Calculated properties

reaction CH3* → CH2* + H* on Si-terminated NiSi2(111) precovered with 5.2 CH3 per nm², periodic surface cell of 1.15 square nanometres; RPBE//rev-vdW-DF2 (remark: not checked against measurements); reaction energy relative to isolated adsorbed species, without coadsorbate interactions: 0.97 eV
the reaction CH3CH2I* → C2H5* + I* on Ru(0001) precovered with 1.3 PhEt per nm², 1.59 nm² cell, PhEt: ethylbenzene; RPBE//rev-vdW-DF2 (remark: not checked against measurements); reaction energy relative to isolated adsorbed species, without coadsorbate interactions: -1.24 eV
Si(001)-(2×1), bare except at the reaction site, reaction F* + H* → HF(g) (recombinative desorption) at the two atoms of one dimer (Si-F and Si-H), 2.36 nm² simulation cell; RPBE//r2SCAN+rVV10 (remark: not checked against measurements); ΔE to the non-interacting products (reaction energy): 2.53 eV
Ga2O3(010) (β phase) with a fluorinated surface of 2.9 terminal and 8.7 bridging F per square nanometre, etch step *GaF3 + HCl(g) → *GaF3-Cl + H (on 1 O), where Cl is shared with Ga (HCl splitting its H-Cl bond), lateral cell size: 1.37 nm²; RPBE//r2SCAN+rVV10 (remark: not checked against measurements; other bonds change too; the product isn't quite the equation's; the surface is metastable, as it has a lower form); product energy minus the sum of the isolated reactant energies: -0.25 eV